HSEsol predicts that GeLi4Se4 in I-42m has a formation energy per atom of -1.00 eV/atom. r2SCAN+rVV10 predicts that zinc tantalate in P312 has a density ρ of 8.74 g/cm3, an E_hull (compound itself excluded from the hull) of 54 meV per atom and an E_coh of 6.72 eV/atom. DFT-PBE predicts that RbCrCl3 in Pm-3m has an atomic volume of 25.2 Å³ per atom. DFT-PBE predicts that B4Ir5La2 in Fmmm has a net magnetization of 0.00 μB/atom. DFT-r2SCAN predicts that Cu2S4TiZn in P-42m has a density ρ of 4.03 g/cm3, an E_hull (compound itself excluded from the hull) of 122 meV per atom and an E_coh of 4.04 eV/atom. r2SCAN+U gives gadolinium tungstate in C2/c an atomic volume of 13.9 Å³ per atom. DFT-HSE06 predicts that silver subfluoride (Ag2F) has a formation energy per atom of -0.74 eV/atom. Experiment gives Ag2F (P-3m1) a formation enthalpy of -212 kJ/mol. r2SCAN+rVV10 gives HgO in I41/acd a formation energy per atom of -0.32 eV/atom. In the lab, HgO (montroydite, Pnma) shows a formation enthalpy of -21.71 kcal/mol (red form).